Crystal  Symmetry  Method  Remark  Density of states within about 0.2 eV of the Fermi level [states/eV per atom]
Ti4InPbN2  P-6m2  LDA  -  0.649
Y4HfAu5  P4/mmm  TASK  doubtful  0.581